Computed values

We ran AM05 on Ag₂Au₆GaSb (C2) and found that its DOS near EF (about ±0.2 eV) is 0.279 states/eV per atom.
When Zr3PtGa5 (P-62m) is calculated with SCAN+rVV10, the DOS near EF (about ±0.2 eV) is 0.612 states/eV per atom.
We ran HSE06 hybrid DFT on PdCuSn₄ (P4/mmm) (+0.75% uniaxial deformation along [001]) and found that its DOS near EF (about ±0.2 eV) is 0.331 states/eV per atom, its energy difference ΔE with respect to the unstrained lattice is 0.350 meV per atom and its longitudinal stress in uniaxial tension (+) or compression (−) is 0.740 GPa.
We ran DFT (PBEsol) on RuAl₅Cu₂ (P-6m2) and found that its DOS near EF (about ±0.2 eV) is 0.604 states/eV per atom.
When MnMo₇ (P4/mmm) ((100)-plane biaxial strain: +1.6%) is calculated with DFT (PBEsol), the DOS near EF (about ±0.2 eV) is 0.853 states/eV per atom, the spin polarization ratio near the Fermi energy is 33.76 %, the largest atomic spin magnetic moment is 1.947 μB, the energy difference ΔE with respect to the unstrained lattice is 8.823 meV per atom and the direction-averaged in-plane stress σip (positive for tension) is 6.139 GPa.
We ran r2SCAN meta-GGA on CoPtNi₃Al₃ (Amm2) ((010)-plane biaxial strain: +1%) and found that its DOS near EF (about ±0.2 eV) is 0.593 states/eV per atom, its energy difference ΔE with respect to the unstrained lattice is 2.693 meV per atom and its direction-averaged in-plane stress σip (positive for tension) is 3.559 GPa.
We ran DFT (PBEsol) on TaMoRu₃Co₃ (P-4m2) and found that its DOS near EF (about ±0.2 eV) is 0.929 states/eV per atom.
We ran DFT (PBEsol) on ordered IrGa₀.₂Al₀.₈ (P4/mmm) (sheared by +4.5% between the [110] and [001] axes) and found that its DOS near EF (about ±0.2 eV) is 0.303 states/eV per atom, its energy difference ΔE with respect to the unstrained lattice is 10.64 meV per atom and its shear stress component is 5.678 GPa.
We ran DFT-LDA on Ni₄In₃ (I4/mmm) (remark: doubtful) and found that its DOS near EF (about ±0.2 eV) is 0.726 states/eV per atom.
When TiAu4 (I4/m) (-3% uniaxial strain along [110]) is calculated with r2SCAN meta-GGA (remark: doubtful: the average over energy may be far from the value at the Fermi level itself, and can even change the other way), the DOS near EF (about ±0.2 eV) is 0.618 states/eV per atom.
We ran DFT-LDA on HfSi₂ (P6₂22) (same cell size and shape as TiSi₂) and found that its DOS near EF (about ±0.2 eV) is 0.330 states/eV per atom.
When Mg₃Y₂Co₂ (C2/m) ((010)-plane biaxial strain: +4.5%) is calculated with r2SCAN meta-GGA, the DOS near EF (about ±0.2 eV) is 0.737 states/eV per atom, the energy difference ΔE with respect to the unstrained lattice is 12.80 meV per atom and the direction-averaged in-plane stress σip (positive for tension) is 1.937 GPa.